At the r2SCAN+rVV10 level, BiTeCl on SnSe2 shows a binding energy of 10.3 meV/Å², a spacing of 3.32 Å and an interface dipole of -0.0176 eV.